Calculated properties

Compound & Symmetry & Method & Heat of formation [eV per atom] \\
\hline
monoclinic ordered Sn$_{0.5}$Ge$_{0.5}$As$_{1.5}$P$_{0.5}$ & P2, monoclinic & HSE & -0.01 \\
orthorhombic CuAgB$_{2}$Se$_{4}$ & P222$_{1}$, orthorhombic & r²SCAN & -0.14 \\